DFT results

sublimation Al2(C6H14NO)2(Me)4(s) → Al2(C6H14NO)2(Me)4(g) (C6H14NO has SMILES CC(C)N([O-])C(C)C), P-1 phase, molecular solid, 1 formula unit in each primitive cell
functional: rev-vdW-DF2
remark: this method missed its lab check on differences between like compounds
ΔZPE of sublimation: -1.1 kJ/mol

solid Mg(thf)(C5H5)2, molecular crystal, SG C2/c, 2 f.u./primitive cell
functional: rev-vdW-DF2
remark: this method missed its lab check on differences between like compounds
ΔZPE of sublimation: -6.3 kJ/mol

solid Re(C8H7)(CO)3 (C8H7 has SMILES C1=Cc2ccc[c-]2C1), molecular crystal, SG P-1, 2 f.u./primitive cell
functional: rev-vdW-DF2
remark: this method missed its lab check on differences between like compounds
ΔZPE of sublimation: -3.3 kJ/mol

sublimation 1/2 Fe2(StBu)2(NO)4(s) → FeC4H9N2O2S(g), C2/m phase, molecular solid, 1 formula unit in each primitive cell
functional: rev-vdW-DF2
remark: this method missed its lab check on differences between like compounds
ΔZPE of sublimation: -6.3 kJ/mol